Task: estimate the rev-vdW-DF2//r2SCAN+rVV10 result for the reaction O(surface) + F2(g) → 2 F(surface) + 1/2 O2(g) on reorganized form of the bare monoclinic HfO2 (001) facet after removal of 0.9 O/nm² and addition of 2 F in place of each (1.05 nm² cell) (remark: not checked against measurements; a rebuilt layer, which a real surface needn't reach).
Answer: mean energy of reaction for building up this coverage from zero -5.86 eV

Task: estimate the r2SCAN+rVV10 result for the reaction O(surface) + H2S(g) → S(surface) + H2O(g) on initially bare wurtzite ZnO(10-10) with 4.5 × 10¹⁴ O cm⁻² replaced by S (1.34 nm² cell) (remark: not checked against measurements).
Answer: mean energy of reaction for building up this coverage from zero -1.05 eV and average reaction energy from 3.0 per nm² to this coverage -0.73 eV

Q: What does HSE06//r2SCAN+rVV10 give for the reaction O(surface) + 2 HBr(g) → 2 Br(surface) + H2O(g) on initially bare MgO(100), after replacing 0.7 O per nm² by 2 Br each (1.41 nm² cell) (remark: not checked against measurements)?
A: The mean energy of reaction for building up this coverage from zero is -0.84 eV.

Task: estimate the HSE06//r2SCAN+rVV10 result for the reaction Cl(g) → Cl(surface) on GaAs(110) slab, initially bare, with Cl surface coverage of 13.3 atoms per square nanometre (1.35 nm² cell) (remark: r2SCAN+rVV10 missed its lab check on metals; a rebuilt layer, which a real surface needn't reach).
Answer: mean energy of reaction for building up this coverage from zero -2.68 eV

Task: estimate the r2SCAN+rVV10 result for the reaction HF(g) → HF(surface, split or whole) on OH-bearing a-InGaZnO4 + 0.9 HF(ads)/nm² in a rearranged geometry (1.16 nm² cell) (remark: not checked against measurements; one patch of a glass that a learned potential made).
Answer: mean energy of reaction for building up this coverage from zero -1.60 eV

Q: What does HSE06//r2SCAN+rVV10 give for the reaction 1/2 F2(g) → F(surface) on initially bare Si0.5Ge0.5(100), with buckled dimers (p(2×2)), after adsorbing 13.1 F per nm² (1.23 nm² cell) (remark: r2SCAN+rVV10 missed its lab check on metals; a rebuilt layer, which a real surface needn't reach; one random arrangement of the alloy)?
A: The mean energy of reaction for building up this coverage from zero is -4.27 eV and the average reaction energy from 9.8 per nm² to this coverage is -3.88 eV.

Q: What does r2SCAN+rVV10 give for the reaction O(surface) + 2 HCl(g) → 2 Cl(surface) + H2O(g) on initially bare amorphous Al2O3 slab with 7.2 O/nm² removed and 2 Cl added in place of each (1.11 nm² cell) (remark: not checked against measurements; a rebuilt layer, which a real surface needn't reach; one patch of a glass that a learned potential made)?
A: The mean energy of reaction for building up this coverage from zero is -0.62 eV and the average reaction energy from 5.4 per nm² to this coverage is -0.03 eV.

Q: What does r2SCAN+rVV10 give for the reaction HF(g) → HF(surface, split or whole) on originally adsorbate-free (111) facet of bixbyite In2O3 after an uptake of 5.1 HF per nm² (1.78 nm² cell) (remark: not checked against measurements; a rebuilt layer, which a real surface needn't reach)?
A: The mean energy of reaction for building up this coverage from zero is -1.61 eV and the average reaction energy from 3.4 per nm² to this coverage is -1.37 eV.

Q: What does RPBE//r2SCAN+rVV10 give for the reaction Br(g) → Br(surface) on initially clean Cu(100) after adsorption of 11.8 Br atoms per nm² (1.01 nm² cell) (remark: r2SCAN+rVV10 missed its lab check; a rebuilt layer, which a real surface needn't reach)?
A: The mean energy of reaction for building up this coverage from zero is -2.07 eV.

Task: estimate the RPBE//r2SCAN+rVV10 result for the reaction HCl(g) → Cl(surface) + 1/2 H2(g) on Ir(111), with a quarter layer of O in fcc hollows (2×2), after adsorbing 7.9 Cl per nm² (1.02 nm² cell) (remark: r2SCAN+rVV10 missed its lab check).
Answer: mean energy of reaction for building up this coverage from zero 0.34 eV

Q: What does rev-vdW-DF2//r2SCAN+rVV10 give for the reaction H2O(g) → O(surface) + H2(g) on initially clean Ru(10-10) after adsorption of 6.5 O atoms per nm² (0.92 nm² cell) (remark: r2SCAN+rVV10 missed its lab check; r2SCAN+rVV10's magnetism here may be an artefact)?
A: The mean energy of reaction for building up this coverage from zero is -0.38 eV.

Task: estimate the rev-vdW-DF2//r2SCAN+rVV10 result for the reaction OH(surface) + 1/2 Cl2(g) → Cl(surface) + 1/2 O2(g) + 1/2 H2(g) on β-Si3N4(0001) with 6.0 OH and 6.0 NH per nm², after replacing 2.0 OH per nm² by Cl (1.50 nm² cell) (remark: not checked against measurements; the starting surface has a lower form).
Answer: mean energy of reaction for building up this coverage from zero 1.80 eV

Task: estimate the r2SCAN+rVV10 result for the reaction OH(surface) + 1/2 Br2(g) → Br(surface) + 1/2 O2(g) + 1/2 H2(g) on hydroxylated β-Ga2O3(010), with 5.8 terminal OH and 5.8 bridging OH per nm², after replacing 0.7 OH per nm² by Br (1.37 nm² cell) (remark: not checked against measurements).
Answer: mean energy of reaction for building up this coverage from zero 1.24 eV

Q: What does (RPA+rSE)@PBEsol//r2SCAN+rVV10 give for the reaction 1/2 H2(g) → H(surface) on initially bare InP(110), after adsorbing 2.7 H per nm² (1.47 nm² cell) (remark: r2SCAN+rVV10 missed its lab check on metals)?
A: The mean energy of reaction for building up this coverage from zero is -0.11 eV.

Q: What does HSE06//r2SCAN+rVV10 give for the reaction O(surface) + F2(g) → 2 F(surface) + 1/2 O2(g) on initially bare α-quartz SiO2(0001), closed by siloxane bridges, after replacing 2.8 O per nm² by 2 F each (1.44 nm² cell) (remark: not checked against measurements; a rebuilt layer, which a real surface needn't reach)?
A: The mean energy of reaction for building up this coverage from zero is -4.44 eV.

Q: What does rev-vdW-DF2//r2SCAN+rVV10 give for the reaction 1/2 F2(g) → F(surface) on initially bare CoSi2(111), ending in a Si-Co-Si trilayer, after adsorbing 3.6 F per nm² (1.10 nm² cell) (remark: not checked against measurements)?
A: The mean energy of reaction for building up this coverage from zero is -3.82 eV and the average reaction energy from 0.9 per nm² to this coverage is -3.84 eV.

Q: What does rev-vdW-DF2//r2SCAN+rVV10 give for the reaction HBr(g) → Br(surface) + 1/2 H2(g) on initially clean Mo(110) after adsorption of 10.7 Br atoms per nm² (0.84 nm² cell) (remark: r2SCAN+rVV10 missed its lab check)?
A: The mean energy of reaction for building up this coverage from zero is -1.57 eV.

Task: estimate the r2SCAN+rVV10 result for the reaction 1/2 S2(g) → S(surface) on initially clean Al(111) after adsorption of 7.3 S atoms per nm² (0.83 nm² cell) (remark: this method missed its lab check; a rebuilt layer, which a real surface needn't reach).
Answer: mean energy of reaction for building up this coverage from zero -2.58 eV and average reaction energy from 4.8 per nm² to this coverage -2.46 eV

Q: What does RPBE//r2SCAN+rVV10 give for the reaction OH(surface) + HCl(g) → Cl(surface) + H2O(g) on AlN(10-10), with one OH on each top Al and one H on each top N, after replacing 4.3 OH per nm² by Cl (0.93 nm² cell) (remark: not checked against measurements; the starting surface has a lower form)?
A: The mean energy of reaction for building up this coverage from zero is -0.03 eV and the average reaction energy from 2.2 per nm² to this coverage is 0.02 eV.

Task: estimate the RPBE//r2SCAN+rVV10 result for the reaction O(surface) + F2(g) → 2 F(surface) + 1/2 O2(g) on rearranged form of fluorinated rutile TiO2(110), with terminal F and bridging F, after replacing 3.5 O per nm² by 2 F each (1.15 nm² cell) (remark: not checked against measurements; a rebuilt layer, which a real surface needn't reach; sensitive to the slab's thickness).
Answer: mean energy of reaction for building up this coverage from zero -3.71 eV

Q: What does HSE06//r2SCAN+rVV10 give for the reaction HF(g) → F(surface) + 1/2 H2(g) on F adsorbed on clean Ge(100)-p(2×2) with tilted dimers, 1.6 atoms/nm² (1.28 nm² cell) (remark: r2SCAN+rVV10 missed its lab check on metals)?
A: The mean energy of reaction for building up this coverage from zero is -0.80 eV.

Task: estimate the r2SCAN+rVV10 result for the reaction H(g) → H(surface) on diamond(100) slab with H surface coverage of 4.0 atoms per square nanometre, built from the bare (2×1) surface with symmetric dimers (1.01 nm² cell) (remark: this method missed its lab check on metals; r2SCAN+rVV10's magnetism here may be an artefact).
Answer: mean energy of reaction for building up this coverage from zero -4.41 eV

Task: estimate the rev-vdW-DF2//r2SCAN+rVV10 result for the reaction HCl(g) → Cl(surface) + 1/2 H2(g) on initially clean Pt(111) after adsorption of 11.2 Cl atoms per nm² (0.80 nm² cell) (remark: r2SCAN+rVV10 missed its lab check; a rebuilt layer, which a real surface needn't reach; r2SCAN+rVV10's magnetism here may be an artefact).
Answer: mean energy of reaction for building up this coverage from zero -0.27 eV

Q: What does r2SCAN+rVV10 give for the reaction 1/2 Cl2(g) → Cl(surface) on TiN(100) slab, initially bare, with Cl surface coverage of 5.6 atoms per square nanometre (0.71 nm² cell) (remark: not checked against measurements)?
A: The mean energy of reaction for building up this coverage from zero is -2.61 eV and the average reaction energy from 2.8 per nm² to this coverage is -2.48 eV.